Calculated properties

hexagonal La2O3, pair made of Hf substituting for La and a H interstitial, charge +2, C1 symmetry, local vibrational mode: the highest of 3 found about its light atoms, mainly a stretch of O-H by RPBE at r2SCAN's lattice (remark: rough, as the stretch pulls hard on its neighbours) → harmonic frequency ω 3097 cm⁻¹
a-In-Al-O (In:Al = 2:1) containing an H_i defect, mean of the values at the individual sites by HSE06 (remark: a learned potential made the glass; not checked against measurements; leaves out levels buried in the valence band, so may be too shallow; some of its traps are shallow in r2SCAN, and may ionise in a larger cell) → occupied Kohn–Sham defect level relative to the CBM, q = -1, hydroxyl beside two trapped electrons -0.66 eV
hydrogen transfer from adsorbed CH3NH to the Si-terminated HfSi(210) surface (b < c < a setting) to form adsorbed CH3N by harmonic transition-state theory on r2SCAN+rVV10//rev-vdW-DF2 (remark: the same calculation in rev-vdW-DF2 missed its lab check on barriers) → log10 k_fwd (s⁻¹) at 200 °C 5.8, log10 k_fwd (s⁻¹) at 300 °C 7.1, log10 k_fwd (s⁻¹) at 400 °C 8.1, log10 of the backward rate constant in site⁻¹ s⁻¹ at 300 °C and unit coverages 0.0
cubic BN, pair made of Be substituting for B and a H interstitial, lowest-energy structure taken separately for each charge by DD-r2SCAN (remark: the pair may not be bound; not checked against measurements) → trace of the relaxation volume tensor for q = -2, EF at the VBM 7.9 Å^3, defect relaxation volume in charge state -2 at EF = E_CBM 6.7 Å^3, biaxial strain coefficient of the defect formation energy ((001) plane, tensile positive), lowest value over all orientations, charge state -2, Fermi energy at the valence-band edge -326 meV/%, largest (most positive) strain derivative of the formation energy among defect orientations, (001) biaxial tension, charge state -2, Fermi level at the valence band maximum -301 meV/%, strain derivative of the defect formation energy for uniaxial stress along [110] (tensile strain positive), charge state -2, EF at the VBM, minimum over defect orientations -198 meV/%, maximum strain derivative of the defect formation energy over orientations, uniaxial tension along [110], charge state -2, Fermi level at the VBM -131 meV/%
aqueous [Sc(C2O4)(OH)(H2O)4] complex, pentagonal bipyramidal, singlet, ligand bound by 2 carboxyl O; ligand, in any protonation state: oxalate by ωB97M-V/SMD//B3LYP-D4 with no outer waters → E_HOMO -9.802 eV, LUMO energy (may be a diffuse state) 0.486 eV, implicit solvation energy -371.9 kJ mol⁻¹, dipole magnitude 30.74 D
wurtzite-phase Al0.67Sc0.33N(0001) layer between two molybdenum (110) contacts held at the same potential, 8 cation planes thick, ordered alloy with zigzag chains of the rarer cation, bcc Mo strained to fit the film, abrupt single-domain model, with Pt in place of the metal of the electrode's first plane at its top interface by LDA on r2SCAN+rVV10 geometries (remark: not checked against measurements; an electrode reconstructed) → ΔΦBn (mean of top and bottom interfaces, up minus down polarization) -0.23 eV, energy of the up-polarized state relative to the down-polarized state -1.46 J m-2
InGaZnO4 in P2/m, pair made of Al substituting for Zn and an In-site vacancy, cation-ordered model, 6-fold O-coordinated In site, mean neighbour distance 2.19 Å, spin moment 1 μB at charge +1 and 2 μB at charge 0, higher-energy local minimum at charge +1 by HISS (remark: the same atoms are lower as another defect; may be a broken-symmetry spin state; one charge is never the lowest (negative U); the spin is unsure; such values missed their lab check) → lattice relaxation energy in charge state +1, starting from the relaxed structure of charge state 0 1.46 eV, SHR in charge state +1, from the geometry of charge state 0 48, effective phonon energy at charge +1, +1/0 configuration coordinate 27 meV, lattice relaxation energy in charge state 0, starting from the relaxed structure of charge state +1 1.54 eV, SHR in charge state 0, from the geometry of charge state +1 44, effective phonon energy at charge 0, +1/0 configuration coordinate 32 meV
amorphous Ga-Zn oxide (Ga:Zn = 1:1), O atom (bonded to 2 Ga and 1 Zn; 3.34 Å from the defect) at interstitial H (charge -1; as a hydroxyl; nearest metals Zn at 2.4 Å, Ga at 2.5 Å, Ga at 2.6 Å, Zn at 2.7 Å and Ga at 3.0 Å) by r2SCAN (remark: such values missed their lab check; a learned potential made the glass; metals trap two of the electrons; includes a lasting rearrangement of the glass) → nuclear quadrupole coupling constant C_Q of ¹⁷O 4.45 MHz, η (EFG) 0.37
Mo(110) (clean surface), ordered monolayer of the carboxylic acid C7H5F9O2 (R-COOH → RCOO* + ½ H2, R = 1H,1H,2H,2H-perfluorohexyl), 2.86 molecules/nm², 1 per cell by BEEF-vdW on rev-vdW-DF2 geometries (remark: this kind of calculation missed its lab check; such changes were mostly too negative; a carboxylate has bent over, and binds through its carbon too) → ΔWF upon coating 0.81 eV
the Si vacancy on Si-terminated C40 NbSi2(10-11), top atoms shifted to the lowest form found in the cut's own cell by PBEsol + transition-state theory with r2SCAN vibrations (remark: the same calculation in r2SCAN missed its lab check on pure metals' adatoms; a lower path may exist; this form of the face wouldn't be stable in equilibrium) → log10 of the defect diffusivity along [010] in cm²/s at 300 °C -11.4, log10 of the surface mass-transport diffusivity δD (cm³/s) at 100 °C along [010], stoichiometric crystal -30.1, log10 of the surface mass-transport diffusivity δD (cm³/s) at 300 °C along [010], stoichiometric crystal -23.2, log10 of the surface mass-transport diffusivity δD (cm³/s) at 400 °C along [010], stoichiometric crystal -21.2
GaN(0001), with three F for every four top Ga atoms, ligand transfer F* + Si(CH3)4 → CH3* + SiF(CH3)3, which hands CH3 to a top Ga atom (originally bonded to 3 N and 3 F), 1.40 nm² cell by rev-vdW-DF2//r2SCAN+rVV10 (remark: not checked against measurements; the polar slab has an unscreened field) → energy of the deepest minimum found relative to the separated reactants -1.91 eV
elementary step Ru(dmpd)2* → Ru(CH3C(CH)CHC(CH2)CH3)(dmpd)* + H* on NH-precovered Ru(10-15) (5.9 NH/nm²), 1.69 nm² cell, dmpd: 2,4-dimethylpentadienyl by harmonic transition-state theory on rev-vdW-DF2 (remark: this method missed its lab check on clean surfaces' barriers; the layer rearranges into a higher form than its reference, and a lower one may exist; the search may have missed a lower arrangement of the layer; may be too fast, as any rise to the separated fragments isn't counted) → log10 k_fwd (s⁻¹) at 200 °C 11.0, log10 k_fwd (s⁻¹) at 300 °C 11.3, log10 k_fwd (s⁻¹) at 400 °C 11.6, log10(reaction probability per collision from the gas) at 300 °C, site blocking by the layer ignored 0.0
the reaction Cu(hfac)(cod)* → Cu(cyclo[CH2CH2CHCHCH2CHCHCH])(hfac)* + H* on Al-terminated θ-CuAl2(001) precovered with 1.6 hfac per nm², 1.83 nm² cell, cod: 1,5-cyclooctadiene, hfac: hexafluoroacetylacetonate by harmonic transition-state theory on optB88-vdW//rev-vdW-DF2 (remark: the same calculation in rev-vdW-DF2 missed its lab check on clean surfaces' barriers; the barrier may be far too high, as the path may not begin at the reactant's lowest pose; the surface itself rearranges; the layer rearranges into a higher form than its reference, and a lower one may exist; the barrier may be too low, as DFT didn't follow the whole path; may be too fast, as any rise to the separated fragments isn't counted) → log10(reaction probability per collision from the gas) at 300 °C, site blocking by the layer ignored 0.0
reaction Ni(CH3CH(CH2)CH3)Cl* + H* → NiCl* + CH3CH(CH3)CH3* on Al-terminated NiAl(100) by optB88-vdW//rev-vdW-DF2 (remark: the same calculation in rev-vdW-DF2 missed its lab check) → activation energy Ea (reference: reactants adsorbed separately) 1.08 eV
reaction Ir(MeCp)(chd)* + O* → Ir(cyclo[CH2CHCHCHCHCH])(MeCp)* + OH* on Ir(100), chd: 1,3-cyclohexadiene by rev-vdW-DF2 (remark: this method puts whole depositions too far uphill; an adsorbate's ring lies on the surface, and has nearly left its metal; a bond is so stretched that an adsorbate may be little more than its pieces) → reaction energy E_rxn, non-interacting separate adsorbates -1.25 eV
clean GaN(000-1)-2×2 with Ga adatoms, neutral Sb atom on N's site, 1.05 nm² cell by r2SCAN+rVV10 → Bader charge of the Sb atom (in the top atomic layer (a site that bears an adatom)) -0.46 e, Bader charge of the Sb atom (in the top atomic layer (a threefold site)) -0.37 e, Bader atomic charge of Sb in layer 3 -0.64 e, atoms-in-molecules charge of Sb, fifth atomic layer -0.69 e
bare Ta(110), Si atom (in H3NSi3; bonded to H and N, and to 2 Ta of the surface) of reacted trisilylamine (split into H3NSi3 (on Ta) and 6 × H (on Ta)), coverage 0.81 per nm² by PBEsol ΔSCF on r2SCAN+rVV10 geometries (remark: not checked against measurements; other products may be lower) → Si 2p3/2 CLS (reference: Si bonded to 3 H and N in SiH3(NSi2H6) gas, WF of the adsorbate-free surface added) -2.63 eV
amorphous GeS2, one triplet O2 molecule, at one cell's bottleneck, centred 2.42 Å from the nearest atom of the undisturbed glass, closest contact O to S 2.88 Å by PBE0-D3(BJ) on r2SCAN+rVV10 geometries (remark: not checked against measurements; a learned potential made the glass; the search can miss sites where the gas takes an electron or reacts; one of the path's saddles is unconfirmed, so the barrier may be too low) → permeation activation energy EP (maximum along the most favorable pathway through the glass, measured from the free gas) 0.48 eV, diffusion barrier (highest point on the lowest-barrier path through the glass, relative to the lowest-energy site) 0.62 eV
CoSi2 in Fm-3m, free-standing 1.94 nm diameter [110] nanowire, 89 atoms per repeat, as Co30Si59, 300 K, current along the wire by PBEsol on rescaled r2SCAN geometries (remark: not checked against measurements) → ballistic conductance at E − EF = -0.2 eV 26.8 G₀, ballistic conductance at E − EF = -0.1 eV 24.4 G₀, ballistic conductance at E − EF = +0.1 eV 23.2 G₀, ballistic conductance at E − EF = +0.2 eV 23.7 G₀
siloxane-terminated α-quartz SiO2(0001) surface, C atom (in C3H8N; bonded to 3 H and N) of the adsorbed product of the step Hf(NEtMe)4 → Hf(NEtMe)3* + NEtMe*, adsorbed at an areal density of 0.70/nm² by r2SCAN on r2SCAN+rVV10 geometries (remark: the product may have lower forms) → initial-state Bader charge of C (no core hole) 0.25 e, Q_Bader of C (final state, incl. core-hole charge) -0.79 e, screening electrons gained by the adsorbate with the core hole (Bader count, which overstates charge transfer) 0.12
monoclinic ZrO2 in P2_1/c, pair made of Ti substituting for Zr and a F interstitial, charge -1, atom: Ti with 7 O at 1.86 to 2.56 Å, part of the defect by PBEsol ΔSCF on r2SCAN geometries (remark: such values missed their lab check, which had only other elements) → Ti 2p core-level binding energy shift relative to substitutional Ti on the Zr site in charge state 0 -0.27 eV
TaSi2 in P6_222, vanadium diffusion via vacancies, substitutional on the Ta site, paired with a Ta vacancy, chemical potentials limited by the elemental phases or spontaneous vacancy formation, competing compounds neglected by optB86b-vdW on r2SCAN geometries (remark: the same calculation in r2SCAN missed its lab check; an upper bound; diffusion in real samples may be far faster) → activation energy for diffusion including vacancy formation in the tantalum-rich limit 8.42 eV, activation energy for diffusion including vacancy formation in the silicon-rich limit 7.06 eV
beta-Si3N4, Bi substituting for Si, charge -2, spin 1/2, about Cs symmetry, nucleus: Si with 4 N at 1.71 to 1.74 Å, 5.66 Å from the atom with the most spin, mean of 2 alike by r2SCAN on HSE06 geometries (remark: the isotropic part lacks core polarization) → ²⁹Si Fermi contact term -4.00 MHz, ²⁹Si anisotropic HFCC A_aniso (A∥ = A_iso + 2A_aniso) -0.20 MHz
a-In–Ga–Zn–O with cation ratio In:Ga:Zn = 1:4:1, 14 O atoms (those within 4 Å of the defect) at an O vacancy (charge +2; the missing O was bonded to 1 In and 2 Ga; nearest metals Ga at 2.1 Å, In at 2.1 Å, Ga at 2.6 Å, Ga at 3.0 Å and In at 3.5 Å) by r2SCAN (remark: not checked against measurements; a learned potential made the glass; without the cell's charged background, about 0.2 eV higher per unit of positive charge) → average O 1s XPS binding-energy shift (initial-state approximation, referenced to the same atoms without the defect) 0.23 eV
RhCl(PF3)2(ads) → RhCl(PF3)(ads) + PF3(ads) on Rh(100) by RPBE//rev-vdW-DF2 (remark: it probably has a faster way to split) → TS energy vs. gas-phase reactant -2.03 eV
tetragonal (P42/nmc) Hf0.5Zr0.5O2 co-doped with 3.12 at.% Ca and 3.12 at.% W (cation basis), σ = 0, single SQS configuration, Hf15Zr15CaWO64 by LDA (remark: not checked against measurements) → shortest edge length of the pseudo-cubic unit cell 5.022 Å, intermediate pseudocubic lattice parameter 5.033 Å, length of the longest pseudocubic cell edge 5.112 Å
La(OAc)3⁺(g, rearranged) → La(OAc)2⁺(g) + OAc(g) by ωB97M-V//ωB97X-D3(BJ) (remark: not checked against measurements) → energy change on dissociation at 0 K 1.51 eV
GaSb (F-43m) with a substitutional tin concentration of 1.1×10²¹ cm⁻³ (6.25% of the gallium sublattice), periodic doping, neutral charge state, lattice vectors held at pristine r2SCAN+rVV10 values, SOC off by HSE06 on r2SCAN geometries (remark: not checked against measurements; the sampled k-points may miss some valleys) → Fermi level position with respect to the conduction band edge (EF − Ec) 0.587 eV
SnO2 in P42/mnm, rutile-type structure, in tension along [100], other stresses relaxed by HSE06 on r2SCAN geometries (remark: the same calculation in r2SCAN missed its lab check; in r2SCAN an instability sets in before the peak) → ideal tensile strength estimated at the r2SCAN peak strain 27.1 GPa
pristine MgO(100) surface, ligand transfer O* + Hacnac → O-H* + acnac* (acnac = 4-iminopent-2-en-2-olate), which hands acnac to a top Mg atom (originally bonded to 5 O), surface area of 1.41 nm² per cell by r2SCAN+rVV10 (remark: the ligand ends on another atom) → N-Mg separation in the product between the intended bonding partners 3.35 Å, length of the newly formed H-O bond in the product 1.02 Å
gaseous SOF2, name: thionyl fluoride by G0W0@ωB97X-D3(BJ)//ωB97X-D3(BJ) (remark: not checked against measurements) → EB of occupied level 8 (numbered from the HOMO, degenerate levels grouped) 20.2 eV, EB of occupied level 9 (numbered from the HOMO, degenerate levels grouped) 23.8 eV, EB of occupied level 10 (numbered from the HOMO, degenerate levels grouped) 34.0 eV, EB of occupied level 11 (numbered from the HOMO, degenerate levels grouped) 38.6 eV, EB of occupied level 12 (numbered from the HOMO, degenerate levels grouped) 40.1 eV
aqueous oxidation of the Si-H bond of Si-H at a corner of a ten-atom cage cut from silicon and capped with H, as on a (111) face (a cluster model of silicon) by H2O2 with HF, one-step oxidation mechanism, with 3 additional explicit waters, etchant as a preformed complex at 1 M by B3LYP-D4/C-PCM (remark: this method missed its lab check) → ΔG at 25 °C from the lower to the upper of the two points defining the ωB97M-V barrier 138.3 kJ mol⁻¹